## CaScPt2Al (I-4m2), (100) surface, 10.4 Å film
r2SCAN+SOC results
surface formation energy: 1.22 J/m^2